Q: What does PBEsol give for BaCa3BiTe2Br (Immm)?
A: The longitudinal acoustic velocity (polycrystalline average) is 3.441 km s⁻¹, the v$_{t}$ (polycrystal) is 1.988 km s⁻¹ and the elastic-constant Debye temperature T$_{D}$ is 202.8 K.

Task: estimate the PBEsol result for Y$_{4}$Zr$_{2}$C$_{5}$N (Cm).
Answer: longitudinal acoustic velocity (polycrystalline average) 7.194 km s⁻¹, v$_{t}$ (polycrystal) 4.187 km s⁻¹ and elastic-constant Debye temperature T$_{D}$ 567.6 K

Task: estimate the r2SCAN result for Fe$_{3}$Ni$_{2}$ (C2/m).
Answer: longitudinal acoustic velocity (polycrystalline average) 5.646 km s⁻¹, v$_{t}$ (polycrystal) 2.658 km s⁻¹ and elastic-constant Debye temperature T$_{D}$ 396.5 K

Q: What does PBEsol give for In$_{3}$Ga$_{3}$Sb$_{5}$P (Cm)?
A: The longitudinal acoustic velocity (polycrystalline average) is 3.852 km s⁻¹, the v$_{t}$ (polycrystal) is 2.129 km s⁻¹ and the elastic-constant Debye temperature T$_{D}$ is 227.8 K.

Task: estimate the PBEsol result for IrNiCu (P3m1).
Answer: longitudinal acoustic velocity (polycrystalline average) 5.291 km s⁻¹, v$_{t}$ (polycrystal) 2.816 km s⁻¹ and elastic-constant Debye temperature T$_{D}$ 406.7 K

Task: estimate the PET-OMAD-S (machine-learned potential) result for rocksalt BaSe.
Answer: longitudinal acoustic velocity (polycrystalline average) 3.617 km s⁻¹, v$_{t}$ (polycrystal) 2.012 km s⁻¹ and elastic-constant Debye temperature T$_{D}$ 203.3 K

Q: What does PET-OMat-S (machine-learned potential) give for Mg6Zn2N (Fm-3m)?
A: The longitudinal acoustic velocity (polycrystalline average) is 5.790 km s⁻¹, the v$_{t}$ (polycrystal) is 3.472 km s⁻¹ and the elastic-constant Debye temperature T$_{D}$ is 438.4 K.

Q: What does MACE-MPA-0 (machine-learned potential) give for Sr2ZrAlO6 (Fm-3m)?
A: The longitudinal acoustic velocity (polycrystalline average) is 6.867 km s⁻¹, the v$_{t}$ (polycrystal) is 3.702 km s⁻¹ and the elastic-constant Debye temperature T$_{D}$ is 524.7 K.

Q: What does MACE-MPA-0 (machine-learned potential) give for Sn2Ge7Si (P1)?
A: The longitudinal acoustic velocity (polycrystalline average) is 4.448 km s⁻¹, the v$_{t}$ (polycrystal) is 2.419 km s⁻¹ and the elastic-constant Debye temperature T$_{D}$ is 274.7 K.

Q: What does PBEsol give for MgPt$_{6}$Cu (Fm-3m)?
A: The longitudinal acoustic velocity (polycrystalline average) is 4.425 km s⁻¹, the v$_{t}$ (polycrystal) is 2.209 km s⁻¹ and the elastic-constant Debye temperature T$_{D}$ is 302.1 K.

Q: What does HSEsol give for Cu$_{2}$AlInW$_{4}$O$_{16}$ (C2)?
A: The longitudinal acoustic velocity (polycrystalline average) is 5.202 km s⁻¹, the v$_{t}$ (polycrystal) is 2.668 km s⁻¹ and the elastic-constant Debye temperature T$_{D}$ is 401.0 K.

Q: What does PBEsol give for InGa3As2SbP (Pm)?
A: The longitudinal acoustic velocity (polycrystalline average) is 4.520 km s⁻¹, the v$_{t}$ (polycrystal) is 2.553 km s⁻¹ and the elastic-constant Debye temperature T$_{D}$ is 289.8 K.